| compound | symmetry | system | theory | remark | result |
|---|---|---|---|---|---|
| Ga1 O4 Pa1 | No. 88 | - | HSE06 hybrid DFT | - | atomic volume 11.8 Å³ per atom |
| PdIn | Pm-3m | (221) surface | r2SCAN meta-GGA | - | surface energy γ 1.03 J m-2 |
| CeSnGe | Cmcm | - | DFT (PBEsol) | - | atomic volume 23.9 Å³ per atom |
| pyrite-type PtO₂ | - | - | r2SCAN meta-GGA | - | net magnetic moment μ 0.00 μB/atom |
| Ba1 Pd1 Si1 | No. 198 | (100)-oriented surface | r2SCAN meta-GGA | - | WF 2.90 eV |
| CsSnP3 | R-3m | - | HSE06 hybrid DFT | - | computed Eg 1.92 eV |
| Ge1 P1 Se1 | No. 52 | - | r²SCAN+rVV10 | - | ΔEf -0.17 eV per atom |
| Sr7Cd4As4Te5 | R-3m | - | r²SCAN+rVV10 | - | net magnetic moment μ 0.00 μB/atom |
| Mg4 O5 Zn1 | No. 71 | - | HSE06 hybrid DFT | - | computed Eg 5.18 eV |
| Cs6Pb5InBr18 | P-1 | (-111) surface | r²SCAN+rVV10 | perhaps lowered by a distortion | surface energy γ 0.27 J m-2 |
| Hf5 N4 Zr1 | No. 47 | dilute Cu solute | r2SCAN meta-GGA | - | enthalpy of solution of Cu 2.20 eV; Cu solution enthalpy at saturation 2.65 eV; V(cell with one Cu solute) − V(pristine cell) 13.6 Å3; solution enthalpy difference (at saturation minus from the element) 0.45 eV |
| Ba3 Ga10 Ni17 | No. 166 | - | r2SCAN meta-GGA | - | net magnetic moment μ 0.00 μB/atom |